tetragonal Hf$_{3}$Si$_{2}$ (P4/mbm, tetragonal) by rev-vdW-DF2 → highest phonon frequency, without LO-TO splitting 406 cm-1, zero-point energy 0.037 eV/atom, vibrational entropy at 298 K per mole of formula units 153.7 J/(mol K)
H interstitial near the interface of SiO$_{2}$ and Si$_{0.75}$Ge$_{0.25}$(001) strained to Si, 3.9 Å from interface 2 inside Si$_{0.75}$Ge$_{0.25}$, charge-dependent bonding: 2 Si at +1, 1 Si at -1 by HSE06 (remark: one site in one model) → net spin moment (charge state 0) 1 μB, length of the H atom's shortest bond, to Si (charge state 0) 1.601 Å, intrinsic atomic orbital (IAO) charge of the H atom (charge state 0) -0.11 e, largest Hirshfeld spin of one atom, on Si (charge state 0) 0.29 μB
interstitial H near the a-HfO$_{2}$/a-Al$_{2}$O$_{3}$ interface, amorphous HfO$_{2}$ layer, 2.3 Å away from interface 2, bonded to 1 oxygen when the charge is +1 and to 2 hafnium when it is -1 by HSE06 (remark: one site in one model; a metastable level; the H stays a proton, with its electrons on the stack's own atoms; its depth differs with its charge; this method missed its lab check) → transition level above valence band of amorphous HfO2 (0/-1) 2.50 eV, transition level below conduction band of amorphous HfO2 (0/-1) 3.06 eV, transition level above valence band of amorphous Al2O3 (0/-1) 2.24 eV, transition level below conduction band of amorphous Al2O3 (0/-1) 3.19 eV
cubic Ir (Fm$\bar{3}$m, cubic), bound vacancy–fluorine pair, vacancy creation plus F insertion from a F$_{2}$ gas reservoir, F–Ir coordination number 9 by PBEsol on rescaled r2SCAN geometries (remark: not checked against measurements) → solution energy (without zero-point energy) 2.03 eV, solution energy (with zero-point energy from r2SCAN) 2.04 eV
the gas-phase dissociative ionization e⁻ + BuPO3H2 → nBu + PO(OH)2⁺ + 2 e⁻, parent molecule: butylphosphonic acid by B2GP-PLYP-D3(BJ)//ωB97X-D3(BJ) (remark: not checked against measurements) → thermochemical threshold energy at 0 K 11.90 eV
diamond cubic Si (Fd$\bar{3}$m, cubic), substitutional Y dopant ($\mathrm{Y_{Si}}$), charge 0, spin 1/2, about C1 symmetry, nucleus: Si with 3 Si at 2.30 to 2.34 Å and 1 Y at 2.70 Å, 5.12 Å from the atom with the most spin by HSE06 (remark: sensitive to the k-mesh; the isotropic part lacks core polarization) → principal ²⁹Si hyperfine value (smallest in size) -10.0 MHz, principal ²⁹Si hyperfine value (middle in size) -10.2 MHz, principal ²⁹Si hyperfine value (largest in size) -39.2 MHz
surface step CH$_{3}$CH$_{2}$C(O)CHCHCCH* + O* → CH$_{3}$CHC(O)CHCHCCH* + OH* on the (110) face of molybdenum by harmonic transition-state theory on rev-vdW-DF2 (remark: this method missed its lab check on barriers; the barrier may be too low, as DFT didn't follow the whole path) → log10 of the forward rate constant in s⁻¹ (200 °C, per site at unit coverages) -3.0, log10 of the forward rate constant in s⁻¹ (300 °C, per site at unit coverages) -0.2, log10 of the forward rate constant in s⁻¹ (400 °C, per site at unit coverages) 1.8, log10 of the backward rate constant in s⁻¹ (300 °C, per site at unit coverages) 6.2
amorphous HfO$_{2}$ with 6.7 OH/nm², HCOOH adsorbed, in-plane cell area 1.19 nm² by r2SCAN+rVV10 (remark: one patch of a glass that a learned potential made) → shortest distance from the molecule's O to the surface's Hf 2.35 Å, shortest distance from the molecule's H to the surface's O 1.43 Å, elongation of the molecule's most stretched O-H bond on adsorption 9 %, net Bader charge of the adsorbed molecule -0.05 e
amorphous In-Ga-Zn oxide (In:Ga:Zn = 2:1:1), O vacancy (charge +1; the missing O was bonded to 3 In and 1 Zn; nearest metals Zn at 1.9 Å, In at 2.0 Å, In at 2.4 Å, In at 2.7 Å and Zn at 3.5 Å) by LAK on r2SCAN geometries (remark: not checked against measurements; a learned potential made the glass; this form is never the stable one in HSE06) → standard deviation of the whole ESR pattern from In, Ga and H hyperfine splittings 213.7 mT, standard deviation of the whole ESR pattern from In, Ga and H hyperfine splittings (without the nucleus that adds most) 8.4 mT, participation ratio of the spin (as a share of a cell of about 170 atoms) 0.057
alpha-quartz SiO$_{2}$ (P3$_{2}$21, trigonal), N-F pair ($\mathrm{N_{O}}$–$\mathrm{F_{i}}$), charge -1, spin 1/2, about C1 symmetry, nucleus: O with 2 Si at 1.61 Å, 3.35 Å from the atom with the most spin by r2SCAN on HSE06 geometries (remark: in a test radical the isotropic part was over 25% off the all-electron value) → isotropic ¹⁷O hyperfine coupling a -2.90 MHz, axial ¹⁷O hyperfine coupling b (A∥ = a + 2b) -0.85 MHz
aqueous-phase scission of the silicon–oxygen bond in Si(OSiH$_{3}$)$_{2}$(OCH$_{3}$)-OSiH$_{3}$ (a molecular model for SiO$_{2}$) by HF, with 3 extra explicit water molecules and 1 M etchant, via an associative route by LC-ωPBE-D3(BJ)/SMD//B3LYP-D4 (remark: this method missed its lab check) → Gibbs energy of the reactant complex relative to the separated reactants (25 °C) 32.0 kJ/mol, Gibbs energy of the first transition state relative to the separated reactants (Si-F forms and H transfer, 25 °C) 69.9 kJ/mol, Gibbs energy of the first intermediate relative to the separated reactants (adduct, 25 °C) 54.0 kJ/mol, Gibbs energy of the second intermediate relative to the separated reactants (adduct, 25 °C) 49.2 kJ/mol, Gibbs energy of the product complex relative to the separated reactants (25 °C) 31.4 kJ/mol
clean W(110) surface, MoCl5 adsorbed on a full inhibitor layer of butylphosphonic acid (bound by BuPO3H2 → PC4H10O3* + ½ H2; 5.4 per nm²), less one molecule per cell,, in-plane cell area 1.48 nm² by transition-state theory on rev-vdW-DF2//r2SCAN+rVV10 (remark: not checked against measurements; the adsorbed precursor is ionized, so this holds only at about one per cell; the reference layer relaxed to a lower form; with estimated vibrations) → Arrhenius activation energy of molecular desorption (400 °C) 1.97 eV, log10 of the rate constant of molecular desorption in s⁻¹ (250 °C) -2.1, log10 of the rate constant of molecular desorption in s⁻¹ (400 °C) 2.1, log10 of the rate constant of molecular desorption in s⁻¹ (550 °C) 4.8
hexagonal La$_{3}$ZrSb$_{5}$ (P6$_{3}$/mcm, hexagonal), structure optimized with r2SCAN by r2SCAN + spin-orbit coupling + Boltzmann transport with a constant mean free path (remark: the same calculation in r2SCAN missed its lab check; without dispersion, so weakly bound layers or chains may lie too far apart; may not be converged; so anisotropic that a polycrystal's value can lie far from the mean) → apparent carrier density from the size of the mean Hall coefficient at 295 K 0.834 ×10²² cm⁻³, Hall mobility at 295 K per nm of mean free path 1.82 cm²/(V s)
gas-phase ion-pair formation e⁻ + BMe2(StBu) → BMe2⁺ + StBu⁻ + e⁻ by r2SCAN-D4//ωB97X-D3(BJ) (remark: not checked against measurements) → thermochemical threshold energy at 0 K 8.45 eV
hydrogenated a-Si containing 10 atomic percent hydrogen (represented by H$_{12}$Si$_{108}$), reaction Si-Si + NH3 → Si-NH2 + H-Si of one molecule with one Si-Si bond, at one 2.45 Å bond picked for a low product, with the attacked Si bonded to 1 H and 3 Si, and the leaving Si to 4 Si at angles of 109°, 119° and 122° to the bond by transition-state theory on r2SCAN+rVV10 (remark: not checked against measurements; a learned potential made the glass; other bonds change too; some cells of the glass have a lower form; the highest of 2 saddles; the energy may include a settling of the glass; no tunnelling or back reaction) → log10 of the rate per bond in s⁻¹ (in equilibrium with the gas at 1 bar, 400 °C) -1.2, log10 of the rate per bond in s⁻¹ (in equilibrium with the gas at 1 bar, 900 °C) 3.8
amorphous Al2O3 with 7.2 OH per nm², reaction OH* + HCOOH → O2CH* + H2O, 1.11 nm² cell by r2SCAN+rVV10 (remark: not checked against measurements; one patch of a glass that a learned potential made; other bonds change too; the slab has a lower form) → reaction energy (from the separated reactants to the separated products) -0.17 eV, desorption energy of the gaseous product 1.17 eV
solid Rh(C13H19)(cod) (C13H19 has SMILES C=C(C)[CH-]C1=CCC2CC1C2(C)C), molecular crystal, space group P21, 4 formula units per primitive cell, hypothetical packing copied from the Ir analogue by rev-vdW-DF2 → mean Rh-C bond length 2.222 Å, shortest intermolecular C-H contact 2.61 Å, shortest intermolecular H-H contact 2.06 Å, shortest intermolecular C-C contact 3.52 Å
orthorhombic V$_{2}$Al$_{5}$Ge$_{5}$ (Cmcm, orthorhombic), geometry optimized at the r²SCAN level, axis convention a < c < b by HSE06 → mean Fermi velocity 4.85 ×10⁵ m/s
gaseous EtCpH, 10 Pa in 100 Pa of N2, EtCpH: 1-ethylcyclopentadiene by unimolecular rate theory on CCSD(T)//PBE0-D3(BJ) (remark: the same calculation in ωB97M-V missed its lab check on main-group rates; faster routes may be missing) → log10 of an upper bound on the total one-step unimolecular decomposition rate in s⁻¹ (100 °C) -21.9, log10 of an upper bound on the total one-step unimolecular decomposition rate in s⁻¹ (200 °C) -13.3, log10 of an upper bound on the total one-step unimolecular decomposition rate in s⁻¹ (300 °C) -7.6, log10 of an upper bound on the total one-step unimolecular decomposition rate in s⁻¹ (400 °C) -3.7, temperature at which an upper bound on the total one-step unimolecular decomposition rate reaches 0.01 s⁻¹ 455 °C
amorphous In-Ga oxide (In:Ga = 3:1), O atom (bonded to 3 In at 2.07 to 2.11 Å), defect-free, quenched sample 4 by LAK on r2SCAN geometries (remark: such values missed their lab check; a learned potential made the glass) → quadrupole coupling C_Q of ¹⁷O 4.97 MHz
the reaction cyclo[C(CC)CCHCHCH]* → CCHCHCHCCC* on Al/Ni-terminated NiAl(110) by r2SCAN+rVV10//rev-vdW-DF2 (remark: the same calculation in rev-vdW-DF2 missed its lab check) → activation barrier from the adsorbed reactant 1.51 eV
In-Ga-Zn oxide (amorphous, 1:3:2 metal atomic ratio), Zn atom (bonded to 4 O; 2.70 Å from the defect) at interstitial H (charge -1; as a hydroxyl; nearest metals Ga at 2.4 Å, Ga at 2.5 Å, Zn at 2.6 Å, Zn at 2.7 Å and In at 2.8 Å) by LAK on r2SCAN geometries (remark: such values missed their lab check; a learned potential made the glass; metals trap two of the electrons, and in HSE06 such forms are almost never as stable as charge +1) → quadrupole coupling C_Q of ⁶⁷Zn -29.8 MHz
a-SiCN:H (39 at.% H, Si$_{36}$N$_{22}$C$_{28}$H$_{54}$), reaction Si-C + H2O → Si-OH + H-C of one molecule with one Si-C bond, one representative site, d(Si–C) = 1.9 Å, attacked Si bound to 1 N + 3 C, leaving C to 1 H + 3 Si, ∠Si–C–X = 104°, 110°, 121° by PBE0-D3(BJ) on r2SCAN+rVV10 geometries (remark: not checked against measurements; the glass is a bond-switching model) → energy of the molecule beside the bond before it reacts (relative to the free gas and the empty glass) 0.06 eV
surface reaction MoOCl$_{2}$_ads → MoCl$_{2}$_ads + O_ads on tetragonal MoSi$_{2}$(110) terminated by both Mo and Si atoms by optB88-vdW//rev-vdW-DF2 (remark: the same calculation in rev-vdW-DF2 missed its lab check) → activation barrier from the adsorbed reactant 0.80 eV
gaseous HfH(NMe2)2⁻, singlet, anion of: bis(dimethylamido)hydridohafnium by PBE0-D3(BJ)//ωB97X-D3(BJ) → electronic energy of the triplet relative to the singlet 0.21 eV
bare TiC(100) surface versus an amorphous HfO$_{2}$ surface with 6.7 OH per nm², initial uptake of MoO2Cl2 after the inhibitor butanethiol (100 Pa; a full layer wherever it stays), gas-phase precursor at a pressure of 10 Pa by transition-state theory on rev-vdW-DF2//r2SCAN+rVV10 (no better than guessing on published processes) (remark: this method missed its lab check on sticking probabilities; first steps on ideal surfaces, not a film's selectivity; one patch of a glass that a learned potential made; the limits are for a further step that takes 1 s or no time; this approach missed its lab check on selectivity) → lower limit of log10 of the uptake rate on TiC(100) over that on HfO2 (250 °C) 1.1, upper limit of log10 of the uptake rate on TiC(100) over that on HfO2 (250 °C) 4.9
single gas-phase pair of neutral Co and Sn atoms, lowest state identified, atoms colliding head-on, vs. initial relative kinetic energy by scalar-relativistic r2SCAN (remark: not checked against measurements; r2SCAN's free Co atom has a configuration that isn't the lowest in CCSD(T)) → distance of closest approach (at 1 eV) 1.837 Å, distance of closest approach (at 3 eV) 1.750 Å, distance of closest approach (at 10 eV) 1.581 Å, distance of closest approach (at 30 eV) 1.359 Å, distance of closest approach (at 100 eV) 1.097 Å
non-crystalline InGaZnO$_{4}$ formed by cooling at 270 kelvin per picosecond, O atom (bonded to 2 In and 2 Ga; 2.96 Å from the defect) at interstitial H (charge -1; as H on metal; nearest metals Ga at 1.7 Å, In at 2.0 Å, In at 2.7 Å, Ga at 3.1 Å and Ga at 3.1 Å) by r2SCAN (remark: not checked against measurements; a learned potential made the glass; usually not the lowest form at this charge; without the cell's charged background, about 0.2 eV higher per unit of positive charge; with the core hole its sign may differ) → initial-state O 1s binding-energy shift (relative to its element's mean in the defect-free film) -0.03 eV, initial-state O 1s binding-energy shift (relative to the same atom without the defect) -0.04 eV
F-doped silicon oxide (SiOF) with 7 at.% F (amorphous Si$_{36}$F$_{8}$O$_{68}$ model), one NO molecule by transition-state theory on r2SCAN+rVV10 (remark: not checked against measurements; the glass is a bond-switching model; the search can miss sites where the gas takes an electron or reacts; uncertain by an order of magnitude or more; a real film may be far more permeable; in some cells a lower path may be missing) → log10 of the permeability in mol/(m s Pa) (dilute gas, 25 °C, median over 5 cells) -21.2, log10 of the permeability in mol/(m s Pa) (dilute gas, 200 °C, median over 5 cells) -18.9, log10 of the permeability in mol/(m s Pa) (dilute gas, 400 °C, median over 5 cells) -17.7, log10 of the permeability in mol/(m s Pa) (dilute gas, 900 °C, median over 5 cells) -16.4
ZB InAs, Pd atom occupying an In lattice site ($\mathrm{Pd_{In}}$) by HSE06 (remark: this charge state isn't settled) → distance from the Pd atom to its nearest neighbour, As (charge +1) 2.43 Å, displacement of the Pd atom from the lattice site (charge +1) 0.16 Å
Hf(OtBu)4 adsorbed on Ru(0001), with a full layer of H in fcc hollows, undissociated, 0.63 molecules/nm² by r2SCAN+rVV10 (remark: not checked against measurements) → adsorption energy (negative if bound) -1.05 eV
N dopant on the O site at the 180° (100) domain wall in orthorhombic Pca2_1 Hf$_{0.5}$Zr$_{0.5}$O$_{2}$, unreversed tetragonal mode, in-register polar layers, c-layered cations, q = -1, O site (CN = 3) at nonpolar parent position (0.25, 0.75, 0.25), A$_{DW}$ = 51 Å² per defect, DW motion via intra-tetrahedral O displacement by LDA on r2SCAN+rVV10 geometries (remark: not checked against measurements; the fixed cell favours places midway through a step; depends on the cell's width; uncorrected for its images' field, which can attract the wall) → barrier for the wall to step through the defect (easier direction) 0.225 eV, barrier for the wall to step through the defect (harder direction) 0.358 eV, highest overall climb for the wall to pass the defect (easier direction) 0.372 eV, highest overall climb for the wall to pass the defect (harder direction) 0.399 eV